First-principles data

We ran r2SCAN on a Ga atom (bonded to 4 O; 2.69 Å from the defect) at an O vacancy (charge +2; the missing O was bonded to 3 Ga; nearest metals Ga at 2.1 Å, Ga at 2.1 Å, Ga at 2.3 Å, Ga at 2.7 Å and Ga at 3.1 Å) in amorphous Ga2O3 (remark: such values missed their lab check; a learned potential made the glass) and found that its quadrupole coupling C_Q of ⁷¹Ga is 14.6 MHz and its field-gradient asymmetry η is 0.36.

When a Ga atom (bonded to 5 O; 3.64 Å from the defect) at an O vacancy holding one H (charge +1; as H on metal; the missing O was bonded to 1 In, 1 Ga and 1 Zn; nearest metals Ga at 1.8 Å, Zn at 2.1 Å, In at 2.4 Å, Zn at 3.0 Å and Ga at 3.5 Å) in amorphous InGaZnO4 is calculated with LAK on r2SCAN geometries (remark: such values missed their lab check; a learned potential made the glass; includes a lasting rearrangement of the glass), the quadrupole coupling C_Q of ⁷¹Ga is -13.5 MHz.

We ran r2SCAN with semicore states on a Ga atom (bonded to 4 O at 1.81 to 1.92 Å) (the higher in coupling of 2 such) in Ga-Zn-O in the amorphous phase (Ga:Zn at. ratio 1:2) (quenched structure 1, no defects) (remark: such values missed their lab check; a learned potential made the glass) and found that its quadrupole coupling C_Q of ⁷¹Ga is -19.9 MHz.

We ran LAK on r2SCAN geometries on a Ga atom (bonded to 5 O; 3.98 Å from the defect) at an O vacancy (charge 0; the missing O was bonded to 3 In; nearest metals In at 1.3 Å, In at 1.9 Å, In at 2.5 Å, In at 3.6 Å and In at 3.6 Å) in a-InGaZnO (In:Ga:Zn = 10:1:1) (remark: such values missed their lab check; a learned potential made the glass; includes a lasting rearrangement of the glass; the sign means little, as η is near 1) and found that its quadrupole coupling C_Q of ⁷¹Ga is -12.9 MHz.

When a Ga atom (neighbours O at 1.87, 1.90, 1.94 and 1.99 Å; H at 1.69 Å; nearest metal In at 3.10 Å; 1.69 Å from the defect) at interstitial H (charge -1; as H on metal; nearest metals Ga at 1.7 Å, In at 2.0 Å, In at 2.7 Å, Ga at 3.0 Å and In at 3.6 Å) in In-Ga-O in the amorphous phase (In:Ga at. ratio 1:1) is calculated with r2SCAN (remark: such values missed their lab check; a learned potential made the glass; usually not the lowest form at this charge), the quadrupole coupling C_Q of ⁷¹Ga is 10.3 MHz and the field-gradient asymmetry η is 0.41.

When a Ga atom (bonded to 4 O; 3.88 Å from the defect) at an O vacancy holding one H (charge -1; as H on metal; the missing O was bonded to 2 In and 1 Ga; nearest metals Ga at 1.8 Å, In at 1.8 Å, In at 2.0 Å, Ga at 3.2 Å and Ga at 3.2 Å) in amorphous In-Ga-Zn oxide (In:Ga:Zn = 1:3:2) is calculated with HSE06 on r2SCAN geometries (remark: such values missed their lab check; a learned potential made the glass; it may ionize in a larger cell; metals trap two of the electrons, and in HSE06 such forms are almost never as stable as charge +1; the sign means little, as η is near 1), the quadrupole coupling C_Q of ⁷¹Ga is 18.9 MHz.

When a Ga atom (bonded to 4 O; 3.80 Å from the defect) at an O vacancy holding one H (charge -1; as H on metal; the missing O was bonded to 1 Ga and 3 Zn; nearest metals Ga at 1.7 Å, Zn at 2.0 Å, Zn at 2.7 Å, Zn at 3.1 Å and Zn at 3.2 Å) in amorphous In-Ga-Zn oxide (In:Ga:Zn = 1:3:6) is calculated with HSE06 on r2SCAN geometries (remark: such values missed their lab check; a learned potential made the glass; it may ionize in a larger cell; metals trap two of the electrons, and in HSE06 such forms are almost never as stable as charge +1), the quadrupole coupling C_Q of ⁷¹Ga is 15.5 MHz.

When a Ga atom (bonded to 5 O; to 4 O without the defect; 3.67 Å from the defect) at an O vacancy holding one H (charge +1; as H on metal; the missing O was bonded to 1 In and 3 Ga; nearest metals Ga at 2.1 Å, Ga at 2.1 Å, In at 2.2 Å, Ga at 2.4 Å and Ga at 3.2 Å) in In-Ga-O in the amorphous phase (In:Ga at. ratio 1:2) is calculated with LAK on r2SCAN geometries (remark: such values missed their lab check; a learned potential made the glass; the sign means little, as η is near 1), the quadrupole coupling C_Q of ⁷¹Ga is 15.2 MHz.